Simulation summary

## (PH₄)(HI₂) (space group Cm, No. 8)
r2SCAN+SOC results
valence spin splitting: 88 meV
conduction spin splitting: 0.00 meV
conduction spin splitting coefficient α: 0.13 eV Å

## LaMg₂Ag₃ (space group P4/mmm, No. 123)
r2SCAN results
formation energy: -0.2 eV/atom